DFT results

Q: What does LDA give for w-AlN:Er with Er at 41.7% of cation sites (stress-free, one quasi-random Al28Er20N48 cell, single domain) (remark: not checked against measurements)?
A: The piezoelectric coefficient e$_{33}$ is 2.40 C/m2, the piezoelectric coefficient e$_{31}$ is -0.77 C/m2, the piezoelectric coefficient e$_{15}$ is -0.36 C/m2 and the e$_{31}$,f is -2.41 C/m2.

Task: estimate the r2SCAN+rVV10 result for polar orthorhombic Hf$_{0.5}$Zr$_{0.5}$O$_2$ (space group 29) with a cation-site Ce fraction of 6.25% ((111) film at -3% biaxial strain, one quasi-random Hf15Zr15Ce2O64 cell, single domain, axis 1 the long one and 3 along the polarization as counted from fluorite) (remark: not checked against measurements).
Answer: piezoelectric coefficient e$_{33}$ -2.42 C/m2, piezoelectric coefficient e$_{31}$ -1.16 C/m2, piezoelectric coefficient e$_{32}$ -1.93 C/m2, piezoelectric coefficient e$_{15}$ -0.07 C/m2 and piezoelectric coefficient e$_{24}$ 0.81 C/m2

Task: estimate the r²SCAN result for wurtzite AlN co-doped with Mg (12.5% of cation sites) and Ge (12.5% of cation sites) (stress-free, one quasi-random Al36Mg6Ge6N48 cell, single domain) (remark: not checked against measurements).
Answer: piezoelectric coefficient e$_{33}$ 1.36 C/m2, piezoelectric coefficient e$_{31}$ -0.55 C/m2, piezoelectric coefficient e$_{15}$ -0.31 C/m2 and e$_{31}$,f -0.94 C/m2

Task: estimate the r²SCAN result for wurtzite Al$_{0.67}$Sc$_{0.33}$N co-doped with Mg (2.08% of cation sites) and Hf (2.08% of cation sites) (stress-free, one quasi-random Al30Sc16HfMgN48 cell, single domain) (remark: not checked against measurements).
Answer: piezoelectric coefficient e$_{33}$ 2.50 C/m2, piezoelectric coefficient e$_{31}$ -0.70 C/m2, piezoelectric coefficient e$_{15}$ -0.22 C/m2 and e$_{31}$,f -2.31 C/m2

Task: estimate the LDA result for Mg,O-codoped wurtzite Al$_{0.75}$Sc$_{0.25}$N with 2.08% of the cation sites occupied by Mg and 2.08% of the anion sites by O (stress-free, one quasi-random Al35Sc12MgN47O cell, single domain) (remark: not checked against measurements).
Answer: piezoelectric coefficient e$_{33}$ 2.55 C/m2, piezoelectric coefficient e$_{31}$ -0.80 C/m2, piezoelectric coefficient e$_{15}$ -0.31 C/m2 and e$_{31}$,f -2.36 C/m2

Q: What does PBEsol give for wurtzite ZnO with Se on 4.17% of the anion sites (stress-free, Zn48O46Se2 cell, single domain) (remark: not checked against measurements)?
A: The piezoelectric coefficient e$_{33}$ is 1.23 C/m2, the piezoelectric coefficient e$_{31}$ is -0.59 C/m2, the piezoelectric coefficient e$_{15}$ is -0.47 C/m2 and the e$_{31}$,f is -1.20 C/m2.

Q: What does LDA give for the polar o-phase of HfO$_2$ (Pca2_1) with Si substituting 3.12% of the cations and 1.56% of the O sites left vacant without charge compensation (stress-free, one quasi-random Hf31SiO63 cell, single domain, axis 1 the long one and 3 along the polarization as counted from fluorite) (remark: not checked against measurements)?
A: The piezoelectric coefficient e$_{33}$ is -1.59 C/m2, the piezoelectric coefficient e$_{31}$ is -1.23 C/m2, the piezoelectric coefficient e$_{32}$ is -1.25 C/m2, the piezoelectric coefficient e$_{15}$ is -0.19 C/m2 and the piezoelectric coefficient e$_{24}$ is 0.79 C/m2.

Q: What does r2SCAN+rVV10 give for ZrO$_2$ (polar orthorhombic, No. 29) doped with Nb on 12.5% of cation sites and N on 6.25% of anion sites (stress-free, one quasi-random Zr28Nb4O60N4 cell, single domain, axis 1 the long one and 3 along the polarization as counted from fluorite) (remark: not checked against measurements)?
A: The piezoelectric coefficient e$_{33}$ is -1.54 C/m2, the piezoelectric coefficient e$_{31}$ is -2.13 C/m2, the piezoelectric coefficient e$_{32}$ is -2.12 C/m2, the piezoelectric coefficient e$_{15}$ is -0.38 C/m2 and the piezoelectric coefficient e$_{24}$ is 0.83 C/m2.